compound; space group; case; functional; density of states within about 0.4 eV of the Fermi level [states/eV per atom]
Ti₂RhCuAl₈ intermetallic; P4/mmm; substitutional silicon on the aluminum site (next to 5 Al, 2 Rh and 2 Ti), substitution level 1/16; PBEsol; 0.492